compound  space group  system  method  remark  result  experiment
Mo3TiCN3  No. 221  -  PBEsol  without LO-TO splitting  top zone-centre optical mode 521 cm^-1  -
Nb4Zr2C3  No. 164  lattice parameters set to Ti2Nb4C3 values  r2SCAN+SOC  -  D(E) averaged from about 0.2 eV below to about 0.2 eV above EF 0.643 states/eV per atom  -
Sc4S3  No. 166  -  r2SCAN+rVV10  -  formation enthalpy -1.9 eV/atom  -
Bi2O2Se  I4/mmm  +1.2% shear strain between [100] and [001]  PBEsol  -  E(ε) − E(0) 0.159 meV/atom; shear stress 0.235 GPa  -
In2LiNaSe4  No. 82  -  PET-OMat-S (machine-learned potential)  -  formation enthalpy -0.8 eV/atom  -
anatase titanium(IV) oxide  No. 141  ε_[110] = +1.5%, uniaxial  TPSS  -  calculated bandgap energy 2.1 eV  unstrained TiO2 (anatase, I41/amd): band gap = 3.2 eV (bulk value)
PbSn2Ca3S6  No. 12  -  PBEsol  -  lowest Γ-point phonon frequency excluding acoustic modes (imaginary reported as negative) 55.96 cm^-1  -
V2TaMoGe2  No. 99  -  r²SCAN  -  formation enthalpy -0.3 eV/atom  -
BaRh2Zn  R-3m  -  HSE06  -  formation enthalpy -0.4 eV/atom  -
Cd3HgSb4As2P2  Cm  -  PBEsol  -  atomic volume 24 Å³ per atom  -
Cu2GdMg  No. 225  -  HISS  -  bulk elastic modulus 65 GPa  -
BiRb2CsF6  No. 146  -  SevenNet-l3i5 (machine-learned potential)  -  formation enthalpy -2.7 eV/atom  -